formula & case & theory & remark & result \\
\hline
silanol-terminated alpha-cristobalite SiO₂ (101) surface, 4.9 OH nm⁻², all single silanols & etch step (*O)3SiH + H2O(g) → (*O)2SiH(OH) + *OH (H2O breaking the Si-O back bond), 1.63 nm² cell & r²SCAN+rVV10 & this method missed its lab check on barriers & E(TS) − E(adsorbed state) 1.83 eV; transition-state energy relative to the separated reactants 1.17 eV; backward reaction barrier 0.80 eV \\
amorphous Si3N4 with 4.3 NH2 and 4.3 NH per nm², carrying the product of N-H* + Ru(EtCp)(dmpd) → N-Ru(EtCp)* + Hdmpd & reaction Ru(EtCp)* + H2 → RuH(EtCp)* + H* (with that H on an atom that held the fragment), 1.16 nm² cell & optB88-vdW//r²SCAN+rVV10 & not checked against measurements; a higher saddle may lie on the way; an unconfirmed saddle; includes a rearrangement of the surface; its edge-sharing tetrahedra may be unusually reactive; one patch of a glass that a learned potential made; the precursor's own reaction is doubtful; the reference surface relaxed to a lower form; the slab has a lower form & surface reaction barrier starting from the adsorbed state 1.01 eV \\
Si(110) with H termination away from the reaction site & reaction Si3H8(g) → Si2H5* + SiH3* (dissociative adsorption) at two top atoms that surface each other across a trough (bare Si and bare Si), 1.25 nm² cell & HSE06-D3(BJ)//r²SCAN+rVV10 & r2SCAN+rVV10 missed its lab check on barriers & barrier height referenced to the adsorbed state 0.51 eV; transition-state energy relative to the separated reactants -0.11 eV; backward reaction barrier 2.71 eV; energetic span of the reaction path (largest rise from any state to a later one) 0.51 eV \\
clean Si(001)-(2×1) surface & reaction SbH3(g) → SbH2* + H* (dissociative adsorption) at the two atoms of one dimer (bare Ge and bare Ge), 2.36 nm² cell & HSE06-D3(BJ)//r²SCAN+rVV10 & r2SCAN+rVV10 missed its lab check on barriers; a barrierless path may exist & barrier height referenced to the adsorbed state 0.74 eV; transition-state energy relative to the separated reactants -0.40 eV; backward reaction barrier 1.81 eV \\